Computed values

Stillinger-Weber (force field) run on Hg3SSe2 in No. 156, at 2 gigapascals finished: lowest zone-centre optic mode frequency (negative when imaginary) = 22.97 cm⁻¹
PET-OMat-S (machine-learned potential) run on Sn4AsI5 in No. 12 finished: lowest zone-centre optic mode frequency (negative when imaginary) = -34.35 cm⁻¹
HSE06 run on Co3Ga2Al in P4/mmm finished: lowest zone-centre optic mode frequency (negative when imaginary) = 137.7 cm⁻¹
LDA run on Al2Pt2VTa in No. 115 finished: lowest zone-centre optic mode frequency (negative when imaginary) = 114.9 cm⁻¹